Computed values

[DD-RSH-CAM] Na3Ba3SbBi2 [P31m], Lu on the Ba site (Lu_{Ba}), substituted fraction x = 1/9: calculated widest gap near the Fermi level = 0.636 eV, largest spin moment on one atom = 0.055 μB
[HSE06 hybrid DFT] NiRhF6 [R-3], O on the F site (O_{F}), x_O = 4.17% (remark: doubtful: two programs disagree under PBEsol): net spin moment of the cell = 11 μB